Calculated properties

r²SCAN on HSE06 geometries gives substitutional vanadium on the Hf site in monoclinic HfO2 in P2_1/c, monoclinic (charge 0, spin 1/2, about C1 symmetry, nucleus: O with 1 V at 1.95 Å and 2 Hf at 2.05 to 2.06 Å, 1.95 Å from the atom with the most spin) a quadrupolar coupling constant χ of oxygen-17 of -2.37 MHz and an integrated spin magnetization in the atom's Voronoi volume of 0.002 electrons.